DFT (r2SCAN) run on trigonal Rb1 Sc3 Se6 Th2(0001) slab (No. 164) finished: surface energy = 0.5 J/m²
DFT (r2SCAN) run on trigonal Pt3 W1 (No. 164) finished: volume = 15 Å³ per atom
DFT (r2SCAN) run on tetragonal iron hemiboride(112) slab finished: work function = 4.0 eV [experimental value: Fe2B (I4/mcm): work function 3.3 eV]
r2SCAN+rVV10 run on rhombohedral Li1 Sc2 Te4 (No. 166) finished: density = 5.16 g/cm³, energy above competing phases = 77 meV/atom, cohesive energy = 4.08 eV/atom, states at Fermi level = 0.34 per eV per atom
DFT (r2SCAN) run on orthorhombic Cr1 O12 V2 Zr2 (No. 60) finished: shear modulus = 27 GPa, Young's modulus = 66 GPa
r2SCAN+rVV10 run on monoclinic Tl₂MoO₄ (thallous molybdate) (No. 5) finished: shear modulus = 12 GPa, Young's modulus = 32 GPa
DFT (r2SCAN) run on V2Hg2C (P-3m1), (0001) surface finished: surface energy = 0.8 J/m²
DFT (r2SCAN) run on triclinic Br4 Ge1 Rb2 (No. 2) finished: net moment = 0.0 μB per atom
DFT (r2SCAN) run on trigonal Co8 Cu6 Ni1(0001) slab (No. 156) finished: adsorption energy of H by r2SCAN = -0.31 eV, adsorption energy of S by r2SCAN = -1.28 eV, adsorption energy of H less that of S by r2SCAN = 0.96 eV
r2SCANh run on triclinic Ga15 Mn1 O48 Y16 (No. 1) (remark: the magnetic order is undecided) finished: largest atomic moment = 3.35 μB, magnetisation = 0.05 T
DFT (r2SCAN) run on LiTbSe2 (R-3m) finished: energy of formation = -2.0 eV per atom
DFT (r2SCAN) run on trigonal O9 Sr4 Ta2 (No. 165) finished: density = 6.21 g/cm³, energy above competing phases = 42 meV/atom, cohesive energy = 6.48 eV/atom